Simulation summary

amorphous InGaZnO_x (In/Ga/Zn molar ratio 5/1/3), Zn atom (bonded to 4 O at 1.91 to 2.10 Å), undefected host, quenched structure no. 3
functional: r²SCAN with semicore states
remark: such values missed their lab check; a learned potential made the glass
nuclear quadrupole coupling constant C_Q of ⁶⁷Zn: 36.7 MHz

gas-phase conversion of Si(OCH3)4 to CH3OSi(OCH3)(SiH3)OCH3 via silylation by SiH4 with release of CH3OH
functional: ωB97M-V//ωB97X-D3(BJ)
Eckart transmission coefficient for the highest-energy transition state at 100 °C: 1.2
Eckart transmission coefficient for the highest-energy transition state at 200 °C: 1.1
Eckart transmission coefficient for the highest-energy transition state at 300 °C: 1.1
Eckart transmission coefficient for the highest-energy transition state at 400 °C: 1

amorphous Ta2O5 surface bearing 4.7 OH groups per nm², HfCl4 adsorbed on a full inhibitor layer of aniline (bound by aniline + OH* → C6H6N* + H2O; 3.9 per nm²), less one molecule per cell,, surface cell area 1.27 nm², p = 10 Pa
functional: transition-state theory on r²SCAN+rVV10
remark: not checked against measurements; one patch of a glass that a learned potential made; the slab has a lower form; with estimated vibrations
log10 θ_eq of the intact molecule at 250 °C, neglecting reactions: -2.7

hydrogenated amorphous SiCN with 21 atomic percent hydrogen (simulated as Si46N32C26H28), reaction Si-N + NH3 → Si-NH2 + H-N of one molecule with one Si-N bond, at one 1.86 Å bond picked as typical, with the attacked Si bonded to 2 N and 2 C, and the leaving N to 3 Si at angles of 117° and 128° to the bond, before the molecule comes
functional: r²SCAN+rVV10
remark: the glass is a bond-switching model
partial charge of the attacked silicon from Bader analysis: 2.82 e
net Bader charge on the departing N: -2.27 e

(101) surface of α-cristobalite SiO2 with a single-silanol density of 4.9 nm⁻², C atom (in C3H7ClSi; bonded to 3 H and C) of the adsorbed product of the step O-Si(nPr)Cl2* + H → O-Si(nPr)Cl* + HCl (earlier: Si(nPr)Cl3 binds at O-H and loses Cl as HCl), adsorbate coverage of 0.61 per nm²
functional: PBEsol ΔSCF on r²SCAN+rVV10 geometries
remark: not checked against measurements; the product may have lower forms
core-level C 1s binding-energy shift (relative to C bonded to 3 H and C in gaseous Si(nPr)Cl3): -0.69 eV

magnesium monoxide (space group Fm-3m), coherent twin boundary through the anions on (111)
functional: LDA on r²SCAN geometries
remark: not checked against measurements
fault energy per unit area: 687 mJ/m²

AlMe2Cl adsorbed on bare IrO2(110), coverage 0.83 per nm², intact
functional: r²SCAN+rVV10
remark: the thin slab distorts; at best metastable, as a reacted form is lower in r2SCAN+rVV10
shortest Cl-Ir bond length between adsorbate and surface: 2.34 Å
shortest Al-O bond length between adsorbate and surface: 1.81 Å
maximum change in Al–Cl bond length upon adsorption: 0.298 Å

INT2 for Si–O cleavage by HF in the SiO2 cluster model Si(OSiH3)F2-OSiH3 in aqueous solution, 3 further explicit waters, etchant at 1 mol/L, associative path; at this point: adduct
functional: B3LYP-D4/C-PCM
distance between the central Si and the leaving O: 1.843 Å

monoclinic (P21/c) ZrO2 with Cr on 6.25% of the cation sites and compensating vacancies on 1.56% of the O sites, stress-free, one quasi-random Zr30Cr2O63 cell
functional: r2SCAN
one third of the trace of the static dielectric tensor at fixed strain: 19.7
lowest eigenvalue of the clamped static dielectric tensor: 16.6
intermediate principal low-frequency dielectric constant at constant strain, ionic plus electronic: 20.3
maximum principal value of the clamped static dielectric tensor (constant strain): 22.2

amorphous InGaZnO_x (In/Ga/Zn molar ratio 1/1/4), Zn atom (bonded to 5 O; 3.94 Å from the defect) at interstitial H (charge -1; as H on metal; nearest metals Ga at 1.5 Å, Ga at 2.3 Å, Zn at 2.5 Å, Zn at 3.0 Å and Ga at 3.1 Å)
functional: HSE06 on r²SCAN geometries
remark: such values missed their lab check; a learned potential made the glass; usually not the lowest form at this charge
nuclear quadrupole coupling constant C_Q of ⁶⁷Zn: 15.3 MHz

non-crystalline InGaZnO4 formed by cooling at 270 kelvin per picosecond, Ga atom (bonded to 4 O; 3.67 Å from the defect) at an O vacancy (charge 0; the missing O was bonded to 3 In and 1 Ga; nearest metals In at 1.5 Å, In at 2.1 Å, In at 2.4 Å, Ga at 2.8 Å and In at 3.7 Å)
functional: LAK on r²SCAN geometries
remark: such values missed their lab check; a learned potential made the glass
C_Q(⁷¹Ga): -10.1 MHz

titanium (space group P63/mmc), randomly placed interstitial B atoms, concentration of 6.2 per 100 host sites
functional: PBEsol
typical B–B nearest-neighbor distance: 3.57 Å
typical nearest-neighbor distance from B to Ti: 2.14 Å
typical Ti–Ti nearest-neighbor distance: 2.78 Å

2×1-reconstructed Si(100) with both atoms of each dimer terminated by one H apiece, reaction Si-H* + MoCl5 → Si-MoCl4* + HCl at a full inhibitor layer of butylphosphonic acid (bound by BuPO3H2 + H* → PC4H10O3* + H2; 5.1 per nm²), surface cell area 1.18 nm², p = 10 Pa
functional: transition-state theory on r²SCAN+rVV10
remark: not checked against measurements; a surface atom is drawn up, over an unknown barrier; from a constrained structure, not a true saddle; its electronic state is in doubt; other bonds change too; the final products' energy is unknown; with estimated vibrations
log10(r_net / s⁻¹) per site at 250 °C, competing reactions neglected: -33.4
log10(r_net / s⁻¹) per site at 400 °C, competing reactions neglected: -25.9
log10(r_net / s⁻¹) per site at 550 °C, competing reactions neglected: -21.2

dissociative ionization of gaseous Mo(CO)2(NH3) to Mo(CO)(NH3)⁺ + CO + 2e⁻ by electron impact
functional: ωB97M-V//ωB97X-D3(BJ)
remark: not checked against measurements; unsure, as CCSD(T) disagrees; a ground state's spin is unsure
thermochemical threshold at 0 K: 6.95 eV

Ir(111), with a quarter layer of O in fcc hollows (2×2), I atom (bonded to Hf, and to 2 Ir of the surface; one of 2 alike) of intact adsorbed HfI4, coverage 0.98 per nm²
functional: RPBE ΔSCF on r²SCAN+rVV10 geometries
remark: its lab check passed, but had no case like this; partly dissociated, with a bond stretched by over 18%; at best metastable, as a reacted form is lower; a bond of the surface opens
I 3d5/2 binding energy (referenced to the Fermi level, calibrated to one measured line): 619.50 eV

ligand-exchange equilibrium [MoO2(OH)2(H2O)] + C7H6O3 ⇌ [MoO2(C7H5O3)(OH)(H2O)] + H2O in water, ligand, in any protonation state: salicylate
functional: ωB97M-V/SMD//B3LYP-D4 with 12 explicit outer waters plus a DLPNO-CCSD(T) correction found without them
remark: not checked against measurements, and ωB97M-V/SMD's mean absolute error on binding constants is 1.8 log units
decimal logarithm of the equilibrium constant K at 25 °C: 7.8